Computed values

Q: What does transition-state theory on HSE06-D3(BJ)//r2SCAN+rVV10 give for the reaction GeCl4(g) → GeCl3* + Cl* (dissociative adsorption) at two bonded surface atoms (bare Si and bare Si) on H-terminated Si(110) except at the reaction site (periodic surface cell, 1.25 nm²) (remark: r2SCAN+rVV10 missed its lab check on barriers)?
A: The common logarithm of the barrier-crossing frequency per free site, in s⁻¹, from the gas at 1 Torr and 400 °C is 4.0, the common logarithm of the barrier-crossing frequency per free site, in s⁻¹, from the gas at 1 Torr and 600 °C is 3.5, the common logarithm of the barrier-crossing frequency per free site, in s⁻¹, from the gas at 1 Torr and 800 °C is 3.2, the common logarithm of the barrier-crossing frequency per free site, in s⁻¹, from the gas at 1 Torr and 1000 °C is 3.1, the log10 k (s⁻¹) for barrier crossing from the adsorbed state, 400 °C is 11.2 and the log10 k (s⁻¹) for barrier crossing from the adsorbed state, 600 °C is 11.4.

Q: What does transition-state theory on HSE06-D3(BJ)//r2SCAN+rVV10 give for the reaction O-Hf(NEtMe)3* + H2Se → O-Hf(NEtMe)2(SeH)* + HNEtMe (co-reactant's ligand exchange; following O-H* + Hf(NEtMe)4 → O-Hf(NEtMe)3* + HNEtMe; the grafted Hf is bonded to one O and one OH of the surface) on α-cristobalite SiO2(101) with single silanols (one OH per surface Si) at 4.9 per nm² (periodic surface cell, 1.63 nm²) (remark: r2SCAN+rVV10 missed its lab check on barriers; a lower path may exist)?
A: The common logarithm of the barrier-crossing frequency per free site, in s⁻¹, from the gas at 1 Torr and 100 °C is -0.4, the common logarithm of the barrier-crossing frequency per free site, in s⁻¹, from the gas at 1 Torr and 200 °C is 0.1, the common logarithm of the barrier-crossing frequency per free site, in s⁻¹, from the gas at 1 Torr and 300 °C is 0.5, the common logarithm of the barrier-crossing frequency per free site, in s⁻¹, from the gas at 1 Torr and 400 °C is 0.7, the log10 k (s⁻¹) for barrier crossing from the adsorbed state, 100 °C is 3.8 and the log10 k (s⁻¹) for barrier crossing from the adsorbed state, 200 °C is 5.6.